Computed values

At the DFT (r2SCAN) level, Pt4AuZn (space group P4/mmm) shows an orbital-resolved DOS at E_F for Pt 5d (eV⁻¹ per Pt atom) of 0.72, an orbital-resolved DOS at E_F for Au 5d (eV⁻¹ per Au atom) of 0.23 and an orbital-resolved DOS at E_F for Zn 3d (eV⁻¹ per Zn atom) of 0.014.